* Ca₃Hg₂P₄ (space group C2/m): r²SCAN mean Hg-site bond distance (CN = 4) 2.664 angstrom
* Hg₂Sn₂As₃Sb (space group C2): PBEsol mean Hg-site bond distance (CN = 4) 2.675 angstrom